Relaxed structures from a DFT study of the reaction Ga-N-H* + AlCl3 → Ga-N-AlCl2* + HCl (next cycle's ligand exchange; following N-H* + GaMe3 → N-GaMe2* + CH4 and then N-GaMe2* + NH3 → N-GaMe(NH2)* + CH4 and then N-GaMe(NH2)* + NH3 → N-Ga(NH2)2* + CH4; the grafted Ga is bonded to one N and one NH2 of the surface) on β-Si3N4(0001) with 6.0 NH2 and 6.0 NH per nm²

They can include metastable forms, forms that only their symmetry keeps from distorting, and reference structures, such as a clean host or a free molecule. Many lattices were held, and may come from another functional. Learned potentials proposed many of the starting structures, and made any amorphous part.

A slab (1 Al, 3 Cl, 1 Ga, 48 H, 71 N and 45 Si atoms), relaxed in r2SCAN+rVV10 with the first 60 atoms held:
169
Lattice="13.1581 0 0 -6.5791 11.3953 0 0 0 25" pbc="T T F"
H 10.907 0.976 6
H 6.859 1.361 6
H 1.971 1.461 6
H 4.328 4.775 6
H 0.28 5.159 6
H 8.55 5.26 6
H -2.251 8.573 6
H 6.859 8.958 6
H 1.971 9.058 6
H 4.546 1.866 6.36
H -0.657 2.727 6.36
H 9.268 3.005 6.359
H -2.033 5.664 6.36
H 5.922 6.525 6.36
H 2.69 6.803 6.359
H 4.546 9.463 6.36
H -0.657 10.323 6.36
H -3.89 10.602 6.359
N 8.772 0 7.197
Si 10.487 0.212 7.197
Si 7.731 1.378 7.197
Si 1.52 2.207 7.197
N -0.203 2.392 7.197
N 4.609 2.426 7.197
N 8.752 2.779 7.197
N 2.193 3.798 7.197
Si 3.908 4.011 7.197
Si 1.152 5.177 7.197
Si 8.099 6.006 7.197
N -1.97 6.225 7.197
N 6.376 6.19 7.197
N 2.173 6.577 7.197
N -4.386 7.597 7.197
Si -2.672 7.809 7.197
Si 7.731 8.975 7.197
Si 1.52 9.804 7.197
N -0.203 9.989 7.197
N 4.609 10.023 7.197
N -4.406 10.375 7.197
N 4.386 0 8.649
N 10.985 1.02 8.649
N 1.97 1.372 8.649
N 6.782 1.406 8.649
Si 5.059 1.591 8.649
Si -1.152 2.42 8.649
Si 9.251 3.586 8.649
N -2.193 3.798 8.649
N 4.406 4.818 8.649
N 0.203 5.205 8.649
N 8.549 5.171 8.649
Si -1.52 5.39 8.649
Si 5.427 6.218 8.649
Si 2.672 7.384 8.649
N 4.386 7.597 8.649
N -2.173 8.617 8.649
N 1.97 8.969 8.649
N 6.782 9.003 8.649
Si 5.059 9.188 8.649
Si -1.152 10.017 8.649
Si -3.908 11.183 8.649
Si 10.496 0.193 10.093
Si 7.743 1.39 10.098
Si 1.506 2.21 10.099
N -0.22 2.393 10.093
N 4.62 2.418 10.086
N 8.765 2.791 10.102
N 2.192 3.8 10.123
Si 3.912 3.999 10.099
Si 1.157 5.187 10.102
Si 8.086 6.013 10.102
N -1.965 6.211 10.093
N 6.356 6.193 10.102
N 2.181 6.591 10.097
N 8.766 7.604 10.117
Si -2.671 7.797 10.1
Si 7.728 8.991 10.114
Si 1.506 9.806 10.09
N -0.213 9.982 10.091
N 4.618 10.002 10.118
N -4.404 10.39 10.087
N 2.197 11.392 10.122
N 10.982 1.009 11.545
N 1.953 1.379 11.547
N 6.8 1.403 11.542
Si 5.085 1.571 11.53
Si -1.165 2.417 11.55
N -2.156 8.589 11.549
Si -1.166 9.993 11.548
Si -3.897 11.208 11.532
Si 9.24 3.617 11.561
N 4.397 4.802 11.56
N 0.216 5.222 11.554
N 8.538 5.191 11.554
Si -1.505 5.393 11.558
Si 5.415 6.205 11.567
Si 2.669 7.395 11.555
N 1.953 8.973 11.552
N 6.799 9.033 11.587
Si 5.078 9.199 11.614
N -2.18 11.387 11.606
N -2.195 3.804 11.652
N 4.382 7.599 11.677
N -0.163 2.415 12.935
N 4.543 2.413 12.899
N 8.713 2.752 12.935
N 6.415 6.196 12.945
N -1.996 6.259 12.944
N -0.172 10.007 12.947
N -4.36 10.351 12.913
Si 10.46 0.199 12.974
Si 7.693 1.39 13.03
Si 1.536 2.196 13.019
Si 3.888 3.976 12.996
Si 1.132 5.154 13.025
Si 8.11 6.026 13.02
N 2.159 6.535 12.954
Si -2.677 7.827 13.02
Si 7.782 8.995 13.038
Si 1.513 9.851 12.962
N 4.539 10.03 13.02
N -4.377 7.601 13.11
N 8.761 0.023 13.152
N 2.183 3.794 13.162
H 4.155 1.783 13.602
H -0.467 3.126 13.606
H -2.402 5.625 13.633
H 2.923 6.451 13.623
H -3.609 10.314 13.602
H -0.502 10.706 13.618
H 9.089 3.092 13.815
H 5.996 6.665 13.752
H 10.746 2.062 14.35
N 10.988 1.074 14.448
N 6.688 1.274 14.408
N 2.088 1.379 14.43
N 0.141 5.063 14.425
N -2.289 8.728 14.429
N 2.048 9.013 14.447
H 1.855 0.403 14.548
H 12.013 1.087 14.45
N 4.379 4.742 14.466
N 8.655 5.269 14.457
H 1.724 8.045 14.471
H 6.014 2.012 14.554
H 5.38 4.786 14.621
H -0.546 5.779 14.607
Ga 4.073 9.084 14.609
N 7.077 9.176 14.582
H -1.338 8.949 14.677
H 6.607 10.062 14.709
H 8.262 4.424 14.844
H 4.375 6.572 14.934
H 6.533 8.419 14.993
H 8.898 5.897 15.212
N 4.752 7.471 15.239
H -2.884 8.596 15.235
H 7.171 1.047 15.274
H 1.969 1.884 15.299
H 3.929 4.328 15.275
H 0.572 4.726 15.276
H 1.699 9.527 15.268
N 4.407 10.247 16.149
Al 10.345 0.723 16.318
Cl 9.396 2.771 16.317
H 4.734 7.462 16.255
H 5.41 10.255 16.34
H 4.008 9.773 16.959
Cl 1.807 11.18 16.951
Cl 12.043 1.249 17.586

A slab (1 Al, 3 Cl, 1 Ga, 48 H, 71 N and 45 Si atoms), relaxed in r2SCAN+rVV10 with the first 60 atoms held:
169
Lattice="13.1581 0 0 -6.5791 11.3953 0 0 0 25" pbc="T T F"
H 10.907 0.976 6
H 6.859 1.361 6
H 1.971 1.461 6
H 4.328 4.775 6
H 0.28 5.159 6
H 8.55 5.26 6
H -2.251 8.573 6
H 6.859 8.958 6
H 1.971 9.058 6
H 4.546 1.866 6.36
H -0.657 2.727 6.36
H 9.268 3.005 6.359
H -2.033 5.664 6.36
H 5.922 6.525 6.36
H 2.69 6.803 6.359
H 4.546 9.463 6.36
H -0.657 10.323 6.36
H -3.89 10.602 6.359
N 8.772 0 7.197
Si 10.487 0.212 7.197
Si 7.731 1.378 7.197
Si 1.52 2.207 7.197
N -0.203 2.392 7.197
N 4.609 2.426 7.197
N 8.752 2.779 7.197
N 2.193 3.798 7.197
Si 3.908 4.011 7.197
Si 1.152 5.177 7.197
Si 8.099 6.006 7.197
N -1.97 6.225 7.197
N 6.376 6.19 7.197
N 2.173 6.577 7.197
N -4.386 7.597 7.197
Si -2.672 7.809 7.197
Si 7.731 8.975 7.197
Si 1.52 9.804 7.197
N -0.203 9.989 7.197
N 4.609 10.023 7.197
N -4.406 10.375 7.197
N 4.386 0 8.649
N 10.985 1.02 8.649
N 1.97 1.372 8.649
N 6.782 1.406 8.649
Si 5.059 1.591 8.649
Si -1.152 2.42 8.649
Si 9.251 3.586 8.649
N -2.193 3.798 8.649
N 4.406 4.818 8.649
N 0.203 5.205 8.649
N 8.549 5.171 8.649
Si -1.52 5.39 8.649
Si 5.427 6.218 8.649
Si 2.672 7.384 8.649
N 4.386 7.597 8.649
N -2.173 8.617 8.649
N 1.97 8.969 8.649
N 6.782 9.003 8.649
Si 5.059 9.188 8.649
Si -1.152 10.017 8.649
Si -3.908 11.183 8.649
Si 10.503 0.19 10.101
Si 7.744 1.39 10.1
Si 1.504 2.21 10.099
N -0.219 2.397 10.091
N 4.622 2.417 10.089
N 8.762 2.793 10.095
N 2.194 3.8 10.128
Si 3.915 3.999 10.099
Si 1.157 5.186 10.099
Si 8.087 6.014 10.101
N -1.966 6.212 10.093
N 6.358 6.194 10.101
N 2.184 6.587 10.092
N -4.392 7.605 10.125
Si -2.67 7.799 10.102
Si 7.724 8.993 10.12
Si 1.507 9.808 10.086
N -0.214 9.985 10.09
N 4.618 9.996 10.121
N -4.404 10.39 10.088
N 2.199 11.393 10.129
N 11 0.995 11.549
N 1.955 1.379 11.547
Si 5.088 1.575 11.536
Si 2.676 7.395 11.542
N 1.951 8.968 11.54
Si -1.168 9.997 11.546
Si -3.898 11.207 11.534
N 6.806 1.418 11.552
Si -1.166 2.411 11.55
Si 9.241 3.614 11.551
N 10.962 3.802 11.649
N 4.41 4.798 11.559
N 0.215 5.226 11.553
N 8.535 5.187 11.552
Si -1.509 5.392 11.556
Si 5.422 6.206 11.566
N -2.159 8.591 11.554
N 6.798 9.034 11.596
Si 5.073 9.2 11.628
N -2.181 11.392 11.608
N 4.387 7.594 11.675
N 4.555 2.415 12.913
N -0.146 2.453 12.923
N 8.726 2.75 12.931
N 6.424 6.2 12.949
N -2.006 6.257 12.942
N 2.189 6.514 12.938
Si 1.519 9.858 12.948
N -0.166 10.026 12.934
N -4.357 10.346 12.915
Si 10.49 0.221 13.018
Si 7.71 1.383 13.033
Si 1.544 2.202 13.014
Si 3.903 3.98 12.998
Si 1.143 5.149 13.013
Si 8.123 6.016 13.023
Si -2.679 7.829 13.029
N 4.515 10.014 13.033
N -4.382 7.598 13.146
Si 7.773 9 13.057
N 8.775 0.021 13.181
N 2.198 3.796 13.169
H 4.144 1.783 13.601
H -0.446 3.188 13.569
H -2.419 5.626 13.63
H 2.978 6.391 13.571
H -3.61 10.32 13.609
H -0.499 10.712 13.616
H 9.405 2.849 13.678
H 6.013 6.697 13.739
H 1.778 7.924 14.202
H 11.9 1.564 14.333
N 11.018 1.073 14.421
N 6.712 1.282 14.424
N 2.1 1.379 14.421
N 0.148 5.083 14.417
N 8.679 5.2 14.442
N -2.269 8.729 14.432
N 2.011 8.913 14.364
N 4.388 4.783 14.454
H 1.835 0.414 14.56
H 6.02 2.003 14.569
H 5.389 4.839 14.605
H -0.532 5.818 14.559
Ga 3.988 9.095 14.631
N 7.051 9.198 14.592
H 8.288 4.297 14.669
H -1.313 8.948 14.667
H 6.545 10.071 14.694
H 10.365 1.56 15.022
H 4.397 6.642 15
H 6.512 8.442 15.014
H 1.54 9.236 15.218
H 7.188 1.051 15.29
H 2.033 1.905 15.283
H 3.941 4.384 15.273
H 0.623 4.845 15.278
H 8.718 5.787 15.266
N 4.734 7.541 15.347
H -2.844 8.584 15.25
H 4.472 11.179 15.731
N 4.121 10.316 16.201
H 4.587 7.526 16.353
H 4.896 9.95 16.757
Cl 9.093 1.609 17.115
Cl 0.912 9.939 17.182
Al 2.822 10.901 17.469
Cl 3.639 10.451 19.364

A slab (1 Al, 3 Cl, 1 Ga, 48 H, 71 N and 45 Si atoms), relaxed in r2SCAN+rVV10 with the first 60 atoms held:
169
Lattice="13.1581 0 0 -6.5791 11.3953 0 0 0 25" pbc="T T F"
H 10.907 0.976 6
H 6.859 1.361 6
H 1.971 1.461 6
H 4.328 4.775 6
H 0.28 5.159 6
H 8.55 5.26 6
H -2.251 8.573 6
H 6.859 8.958 6
H 1.971 9.058 6
H 4.546 1.866 6.36
H -0.657 2.727 6.36
H 9.268 3.005 6.359
H -2.033 5.664 6.36
H 5.922 6.525 6.36
H 2.69 6.803 6.359
H 4.546 9.463 6.36
H -0.657 10.323 6.36
H -3.89 10.602 6.359
N 8.772 0 7.197
Si 10.487 0.212 7.197
Si 7.731 1.378 7.197
Si 1.52 2.207 7.197
N -0.203 2.392 7.197
N 4.609 2.426 7.197
N 8.752 2.779 7.197
N 2.193 3.798 7.197
Si 3.908 4.011 7.197
Si 1.152 5.177 7.197
Si 8.099 6.006 7.197
N -1.97 6.225 7.197
N 6.376 6.19 7.197
N 2.173 6.577 7.197
N -4.386 7.597 7.197
Si -2.672 7.809 7.197
Si 7.731 8.975 7.197
Si 1.52 9.804 7.197
N -0.203 9.989 7.197
N 4.609 10.023 7.197
N -4.406 10.375 7.197
N 4.386 0 8.649
N 10.985 1.02 8.649
N 1.97 1.372 8.649
N 6.782 1.406 8.649
Si 5.059 1.591 8.649
Si -1.152 2.42 8.649
Si 9.251 3.586 8.649
N -2.193 3.798 8.649
N 4.406 4.818 8.649
N 0.203 5.205 8.649
N 8.549 5.171 8.649
Si -1.52 5.39 8.649
Si 5.427 6.218 8.649
Si 2.672 7.384 8.649
N 4.386 7.597 8.649
N -2.173 8.617 8.649
N 1.97 8.969 8.649
N 6.782 9.003 8.649
Si 5.059 9.188 8.649
Si -1.152 10.017 8.649
Si -3.908 11.183 8.649
Si 10.502 0.192 10.103
Si 7.745 1.388 10.096
Si 1.503 2.209 10.099
N -0.221 2.394 10.095
N 4.619 2.417 10.087
N 8.763 2.791 10.093
N 2.192 3.8 10.125
Si 3.913 3.999 10.1
Si 1.157 5.187 10.101
Si 8.086 6.016 10.098
N -1.965 6.212 10.092
N 6.357 6.193 10.101
N 2.183 6.589 10.096
N -4.392 7.606 10.122
Si -2.67 7.798 10.101
Si 7.725 8.993 10.117
Si 1.508 9.807 10.089
N -0.213 9.982 10.091
N 4.619 9.999 10.119
N -4.404 10.391 10.088
N 2.199 11.393 10.125
N 1.952 1.378 11.549
N 6.803 1.416 11.544
Si 5.087 1.572 11.53
Si 9.243 3.616 11.543
N 8.544 5.19 11.545
Si 2.675 7.396 11.55
N 1.954 8.972 11.547
Si -1.167 9.993 11.546
Si -3.897 11.208 11.533
N 10.991 0.999 11.556
Si -1.167 2.408 11.556
N 4.403 4.799 11.561
N 0.215 5.224 11.555
Si -1.507 5.391 11.556
Si 5.42 6.204 11.568
N -2.158 8.588 11.553
N 6.8 9.032 11.593
Si 5.075 9.203 11.622
N -2.179 11.388 11.607
N -2.195 3.801 11.65
N 4.387 7.597 11.677
N -0.158 2.433 12.938
N 4.551 2.412 12.904
N 8.715 2.76 12.921
N 6.426 6.19 12.945
N -2.003 6.255 12.943
N 2.173 6.529 12.948
N -0.167 10.012 12.94
N -4.354 10.344 12.913
Si 10.479 0.221 13.024
Si 7.706 1.389 13.023
Si 1.538 2.2 13.018
Si 3.896 3.974 12.998
Si 1.14 5.155 13.018
Si 8.121 6.014 13.013
Si -2.678 7.825 13.026
Si 1.521 9.857 12.956
N 4.526 10.026 13.025
N -4.38 7.594 13.139
Si 7.778 8.996 13.05
N 8.764 0.024 13.165
N 2.19 3.796 13.166
H 4.153 1.78 13.6
H -0.456 3.165 13.588
H -2.413 5.622 13.63
H 2.941 6.443 13.611
H -3.61 10.321 13.609
H -0.511 10.693 13.62
H 9.352 2.919 13.691
H 6.018 6.675 13.748
N 6.722 1.315 14.419
N 2.103 1.38 14.423
H 11.841 1.536 14.432
N 0.147 5.085 14.426
N 8.671 5.199 14.44
H 1.736 7.999 14.386
N -2.277 8.723 14.434
N 2.032 8.977 14.423
N 10.954 1.046 14.473
N 4.384 4.745 14.462
H 1.839 0.414 14.566
H 6.027 2.027 14.584
H 5.381 4.79 14.639
H -0.533 5.822 14.557
Ga 4.054 9.061 14.604
N 7.062 9.194 14.589
H 8.22 4.327 14.683
H -1.322 8.921 14.685
H 6.548 10.063 14.679
H 4.43 6.584 14.844
H 10.263 1.585 14.976
H 6.523 8.428 14.994
N 4.776 7.465 15.228
H -2.867 8.576 15.241
H 1.617 9.426 15.247
H 7.145 0.972 15.273
H 2.042 1.907 15.285
H 3.897 4.405 15.283
H 0.641 4.888 15.288
H 8.707 5.806 15.251
H 4.414 11.12 15.871
H 4.558 7.413 16.223
N 4.32 10.156 16.236
H 5.249 9.903 16.576
Cl 1.287 10.939 17.053
Al 3.136 10.037 17.714
Cl 2.782 7.955 18.037
Cl 4.007 11.075 19.329

A slab (1 Al, 3 Cl, 1 Ga, 48 H, 71 N and 45 Si atoms), relaxed in r2SCAN+rVV10 with the first 60 atoms held:
169
Lattice="13.1581 0 0 -6.5791 11.3953 0 0 0 25" pbc="T T F"
H 10.907 0.976 6
H 6.859 1.361 6
H 1.971 1.461 6
H 4.328 4.775 6
H 0.28 5.159 6
H 8.55 5.26 6
H -2.251 8.573 6
H 6.859 8.958 6
H 1.971 9.058 6
H 4.546 1.866 6.36
H -0.657 2.727 6.36
H 9.268 3.005 6.359
H -2.033 5.664 6.36
H 5.922 6.525 6.36
H 2.69 6.803 6.359
H 4.546 9.463 6.36
H -0.657 10.323 6.36
H -3.89 10.602 6.359
N 8.772 0 7.197
Si 10.487 0.212 7.197
Si 7.731 1.378 7.197
Si 1.52 2.207 7.197
N -0.203 2.392 7.197
N 4.609 2.426 7.197
N 8.752 2.779 7.197
N 2.193 3.798 7.197
Si 3.908 4.011 7.197
Si 1.152 5.177 7.197
Si 8.099 6.006 7.197
N -1.97 6.225 7.197
N 6.376 6.19 7.197
N 2.173 6.577 7.197
N -4.386 7.597 7.197
Si -2.672 7.809 7.197
Si 7.731 8.975 7.197
Si 1.52 9.804 7.197
N -0.203 9.989 7.197
N 4.609 10.023 7.197
N -4.406 10.375 7.197
N 4.386 0 8.649
N 10.985 1.02 8.649
N 1.97 1.372 8.649
N 6.782 1.406 8.649
Si 5.059 1.591 8.649
Si -1.152 2.42 8.649
Si 9.251 3.586 8.649
N -2.193 3.798 8.649
N 4.406 4.818 8.649
N 0.203 5.205 8.649
N 8.549 5.171 8.649
Si -1.52 5.39 8.649
Si 5.427 6.218 8.649
Si 2.672 7.384 8.649
N 4.386 7.597 8.649
N -2.173 8.617 8.649
N 1.97 8.969 8.649
N 6.782 9.003 8.649
Si 5.059 9.188 8.649
Si -1.152 10.017 8.649
Si -3.908 11.183 8.649
Si 10.504 0.19 10.101
Si 7.745 1.39 10.099
Si 1.504 2.21 10.099
N -0.219 2.397 10.091
N 4.622 2.417 10.089
N 8.762 2.793 10.095
N 2.194 3.8 10.127
Si 3.914 3.999 10.099
Si 1.157 5.186 10.099
Si 8.087 6.014 10.101
N -1.966 6.212 10.093
N 6.358 6.193 10.1
N 2.184 6.587 10.092
N 8.766 7.605 10.126
Si -2.671 7.799 10.102
Si 7.724 8.993 10.12
Si 1.507 9.808 10.087
N -0.214 9.985 10.09
N 4.618 9.996 10.121
N -4.404 10.39 10.088
N 2.199 11.393 10.128
N 1.955 1.379 11.547
Si 5.088 1.575 11.535
Si 2.677 7.395 11.542
N 1.951 8.968 11.541
Si -1.168 9.997 11.546
Si -3.898 11.207 11.534
N 11.001 0.995 11.55
N 6.805 1.418 11.551
Si -1.166 2.411 11.551
Si 9.241 3.614 11.55
N -2.196 3.801 11.649
N 4.409 4.799 11.559
N 0.215 5.227 11.553
N 8.536 5.187 11.552
Si -1.509 5.392 11.557
Si 5.422 6.205 11.566
N -2.159 8.591 11.554
N 6.798 9.034 11.597
Si 5.073 9.2 11.628
N -2.181 11.392 11.608
N 4.388 7.594 11.675
N 4.555 2.415 12.912
N -0.147 2.453 12.924
N 8.727 2.749 12.931
N 6.424 6.198 12.949
N -2.006 6.257 12.942
N 2.189 6.514 12.938
Si 1.52 9.858 12.948
N -0.165 10.025 12.934
N -4.355 10.345 12.914
Si 10.49 0.221 13.018
Si 7.71 1.382 13.031
Si 1.544 2.202 13.014
Si 3.902 3.98 12.998
Si 1.143 5.15 13.013
Si 8.123 6.015 13.023
Si -2.679 7.829 13.028
N 4.515 10.014 13.033
N -4.382 7.597 13.147
Si 7.773 8.999 13.057
N 8.775 0.02 13.18
N 2.198 3.796 13.169
H 4.143 1.783 13.6
H -0.446 3.188 13.57
H -2.42 5.625 13.629
H 2.979 6.39 13.571
H -3.607 10.316 13.607
H -0.499 10.711 13.616
H 9.407 2.847 13.676
H 6.014 6.696 13.739
H 1.777 7.928 14.211
H 11.898 1.563 14.34
N 11.017 1.07 14.424
N 6.71 1.283 14.422
N 2.102 1.378 14.419
N 0.149 5.086 14.418
N 8.678 5.197 14.44
N -2.269 8.731 14.43
N 2.012 8.916 14.368
N 4.387 4.782 14.453
H 1.845 0.41 14.554
H 6.015 2.003 14.555
H 5.388 4.838 14.606
H -0.532 5.82 14.558
Ga 3.99 9.094 14.632
N 7.051 9.2 14.592
H 8.286 4.293 14.665
H -1.313 8.948 14.664
H 6.547 10.074 14.693
H 10.36 1.555 15.023
H 4.398 6.64 14.992
H 6.515 8.444 15.018
H -2.843 8.584 15.249
H 1.542 9.239 15.222
H 7.192 1.075 15.291
H 2.034 1.9 15.284
H 3.939 4.387 15.273
H 0.625 4.852 15.279
H 8.723 5.78 15.266
N 4.734 7.538 15.343
H 4.479 11.173 15.742
N 4.131 10.307 16.207
H 4.582 7.517 16.349
H 4.909 9.939 16.756
Cl 9.041 1.569 17.098
Cl 0.956 9.845 17.241
Al 2.833 10.877 17.483
Cl 3.689 10.496 19.377

A slab (1 Al, 2 Cl, 1 Ga, 47 H, 71 N and 45 Si atoms), relaxed in r2SCAN+rVV10 with the first 60 atoms held:
167
Lattice="13.1581 0 0 -6.5791 11.3953 0 0 0 25" pbc="T T F"
H 10.907 0.976 6
H 6.859 1.361 6
H 1.971 1.461 6
H 4.328 4.775 6
H 0.28 5.159 6
H 8.55 5.26 6
H -2.251 8.573 6
H 6.859 8.958 6
H 1.971 9.058 6
H 4.546 1.866 6.36
H -0.657 2.727 6.36
H 9.268 3.005 6.359
H -2.033 5.664 6.36
H 5.922 6.525 6.36
H 2.69 6.803 6.359
H 4.546 9.463 6.36
H -0.657 10.323 6.36
H -3.89 10.602 6.359
N 8.772 0 7.197
Si 10.487 0.212 7.197
Si 7.731 1.378 7.197
Si 1.52 2.207 7.197
N -0.203 2.392 7.197
N 4.609 2.426 7.197
N 8.752 2.779 7.197
N 2.193 3.798 7.197
Si 3.908 4.011 7.197
Si 1.152 5.177 7.197
Si 8.099 6.006 7.197
N -1.97 6.225 7.197
N 6.376 6.19 7.197
N 2.173 6.577 7.197
N -4.386 7.597 7.197
Si -2.672 7.809 7.197
Si 7.731 8.975 7.197
Si 1.52 9.804 7.197
N -0.203 9.989 7.197
N 4.609 10.023 7.197
N -4.406 10.375 7.197
N 4.386 0 8.649
N 10.985 1.02 8.649
N 1.97 1.372 8.649
N 6.782 1.406 8.649
Si 5.059 1.591 8.649
Si -1.152 2.42 8.649
Si 9.251 3.586 8.649
N -2.193 3.798 8.649
N 4.406 4.818 8.649
N 0.203 5.205 8.649
N 8.549 5.171 8.649
Si -1.52 5.39 8.649
Si 5.427 6.218 8.649
Si 2.672 7.384 8.649
N 4.386 7.597 8.649
N -2.173 8.617 8.649
N 1.97 8.969 8.649
N 6.782 9.003 8.649
Si 5.059 9.188 8.649
Si -1.152 10.017 8.649
Si -3.908 11.183 8.649
N 8.775 0.001 10.116
Si 10.497 0.203 10.102
Si 7.744 1.389 10.096
Si 1.502 2.21 10.1
N -0.218 2.393 10.093
N 4.62 2.419 10.089
N 8.757 2.794 10.091
N 2.195 3.798 10.13
Si 3.912 4.002 10.099
Si 1.154 5.185 10.103
Si 8.09 6.003 10.101
N -1.96 6.21 10.095
N 6.365 6.188 10.091
N 2.183 6.585 10.1
N 8.77 7.598 10.128
Si -2.666 7.793 10.099
Si 7.731 8.984 10.105
Si 1.513 9.807 10.107
N -0.215 9.982 10.088
N 4.624 10.013 10.107
N -4.41 10.392 10.096
N 10.986 1.011 11.546
N 6.797 1.416 11.545
Si 5.084 1.571 11.532
Si 5.425 6.227 11.548
Si -1.166 9.999 11.54
Si -3.91 11.211 11.544
N 1.951 1.383 11.56
Si -1.165 2.406 11.557
Si 9.244 3.596 11.556
N 10.962 3.794 11.646
N 4.408 4.815 11.567
N 0.214 5.187 11.552
N 8.539 5.175 11.552
Si -1.503 5.375 11.555
Si 2.668 7.414 11.551
N 4.39 7.608 11.611
N -2.171 8.595 11.553
N 1.96 8.988 11.57
N 6.797 9.012 11.581
Si 5.062 9.211 11.598
N -2.195 11.39 11.617
N -0.151 2.435 12.938
N 4.541 2.418 12.905
N 8.74 2.73 12.938
N -2.012 6.24 12.939
N 6.423 6.212 12.932
N 2.157 6.549 12.936
N -0.177 10.021 12.92
N -4.377 10.342 12.945
Si 10.499 0.212 13.016
Si 7.734 1.351 13.006
Si 1.538 2.226 13.019
Si 3.888 3.987 12.979
Si 1.137 5.184 13.028
Si 8.112 5.996 13.018
Si -2.667 7.811 13.016
Si 7.784 8.966 12.989
Si 1.515 9.826 13.036
N 4.607 10.051 13.006
N 2.21 11.393 13.134
N 2.203 3.824 13.178
N -4.378 7.587 13.161
H 4.105 1.783 13.577
H 9.517 2.638 13.601
H -0.488 3.116 13.621
H -2.444 5.613 13.62
H -3.587 10.25 13.59
H -0.51 10.704 13.604
H 5.929 6.696 13.716
H 2.168 7.148 13.763
H 3.986 7.196 13.946
H 5.656 4.61 14.297
N 6.732 1.235 14.408
N 10.872 1.191 14.39
N 2.137 1.429 14.432
N 0.161 5.119 14.436
N 8.67 5.176 14.425
N -2.26 8.732 14.42
H 1.918 0.451 14.548
H 11.84 1.434 14.548
H 8.432 4.196 14.506
N 4.66 4.529 14.548
H -0.56 5.819 14.538
H -1.292 9 14.541
N 1.847 9.012 14.512
H 6.053 1.961 14.577
N 6.939 9.119 14.578
Ga 4.883 9.207 14.689
N 4.567 7.391 14.757
H 1.14 8.418 14.925
H 7.301 9.953 15.035
H 4.588 3.678 15.111
H 10.434 0.84 15.234
H 7.171 8.33 15.181
H 2.362 9.508 15.234
H 7.217 0.975 15.258
H 2.019 1.948 15.293
H 0.693 5.009 15.294
H 8.492 5.655 15.301
H -2.656 8.382 15.283
Al 4.435 5.991 15.825
N 4.319 10.13 16.224
H 4.875 10.924 16.521
Cl 2.648 5.451 16.889
H 4.268 9.498 17.018
Cl 6.158 5.824 17.108
